GGA-PBE predicts that ordered CdCl$_{1.5}$Br$_{0.5}$ (P$\bar{6}$m2, hexagonal) has a formation enthalpy of -0.93 eV atom⁻¹.